{"compound": "Be1 F4 Li1 O2 P1", "space_group": "Fdd2", "method": "r2SCAN0", "mean atomic volume [Å3/atom]": 15.4}
{"compound": "Ge1 Sc3 Se2", "space_group": "Immm", "method": "r2SCAN", "mean atomic volume [Å3/atom]": 20.7}
{"compound": "Li2 Nb3 O3", "space_group": "Cm", "method": "r2SCAN", "mean atomic volume [Å3/atom]": 11.2}
{"compound": "Cr1 F7 O2 Tc2", "space_group": "C2/c", "method": "r2SCAN+U", "mean atomic volume [Å3/atom]": 12.6}